crystal; case; functional; remark; result
amorphous Ta2O5 with 4.7 OH per nm²; reaction O-H* + Zr(NEtMe)4 → O-Zr(NEtMe)3* + HNEtMe (first ligand exchange), 1.27 nm² cell; HSE06-D3(BJ)//r2SCAN+rVV10; "r2SCAN+rVV10 missed its lab check on barriers; no saddle was found; one patch of a glass that a learned potential made; the path ends above the lowest product, and the step's own rise may be far lower"; Ea,overall incl. desorption (largest energy increase from any state to a later one) 0.99 eV
(100)-oriented HfF4 surface; ligand transfer F* + SiBr4 → Br* + SiFBr3, which hands Br to a top Hf atom (originally bonded to 6 F), 1.52 nm² surface cell; ωB97M-V//r2SCAN+rVV10; "r2SCAN+rVV10 missed its lab check on barriers; a more strongly bound state lies off this path; the product has a lower form"; Ea,overall (largest rise from any state to a later one, incl. desorption) 0.87 eV
fluorinated monoclinic HfO2(-111), with 18.3 F per nm²; ligand transfer F* + SnCl2 → Cl* + SnFCl, which hands Cl to a top Hf atom (originally bonded to 5 F and 3 O), 1.31 nm² cell; ωB97M-V//r2SCAN+rVV10; "r2SCAN+rVV10 missed its lab check on barriers; a lower path may exist; the barrier may be largely the molecule's release from another site; the product has a lower form; the products lie above the transition state; the saddle covers only part of the step; the starting site has a lower form; the surface is metastable, as it has a lower form"; Ea,overall (largest rise from any state to a later one, incl. desorption) 3.59 eV
hydroxylated monoclinic ZrO2(001), with 7.5 bridging OH per nm²; etch step *Zr + *OH + HF(g) + HF(g) → *Zr-F + HF(g) + H2O(g) (HF turning OH into H2O, with a second HF as the proton's relay), 1.07 nm² cell; RPBE//r2SCAN+rVV10; "not checked against measurements; a better way to the gas may need less; no saddle was found; the barrier from the intact adsorbed state is unknown"; effective activation energy Ea,eff (largest rise from any state to any subsequent state, desorption included) 0.74 eV